rhombohedral MoLa6O12 (space group R-3) | GGA-PBEsol | bulk modulus B0 132 GPa
cubic AuLa (space group Pm-3m) | GGA-PBEsol | bulk modulus B0 76 GPa
InAlAsSb (space group P4/mmm), on the lattice of InGaAsSb | GGA-PBEsol | bulk modulus B0 67 GPa
Ta2WMoCo8 (space group P3m1) | GGA-PBEsol | bulk modulus B0 289 GPa
tetragonal Pt2CoPd (space group P4/mmm) | EAM (force field) | bulk modulus B0 271 GPa
tetragonal Ni4PdPtFe2 (space group P4/mmm) | LDA | bulk modulus B0 243 GPa
tetragonal Nb5O2 (space group I4/mmm) | HSE06+D3(BJ) | bulk modulus B0 246 GPa
monoclinic Fe2Ge4SeTe5 (space group C2/m) | SevenNet-0 (machine-learned potential) | bulk modulus B0 54 GPa
Cd3Zn2S5 (space group I-4m2) | Stillinger-Weber (force field) | bulk modulus B0 71 GPa
trigonal In3CuCo4 (space group P3m1) | MACE-MPA-0 (machine-learned potential) | bulk modulus B0 94 GPa
orthorhombic GaTi5 (space group Cmmm) | HSE | bulk modulus B0 125 GPa
rhombohedral Ga2Ag2Ca2Ba (space group R-3m) | PET-OMat-S (machine-learned potential) | bulk modulus B0 31 GPa
tetragonal Al4Ni2CoTi (space group P4/mmm) | PET-OMat-S (machine-learned potential) | bulk modulus B0 142 GPa
monoclinic Hg4Te2SSe (space group Cm) | Stillinger-Weber (force field) | bulk modulus B0 49 GPa
hexagonal Ni3C (space group P6322) | r²SCAN | bulk modulus B0 233 GPa
tetragonal Ru3Hf5 (space group P4/mmm), lattice fixed to that of Ti5Ru3 | r²SCAN | bulk modulus B0 333 GPa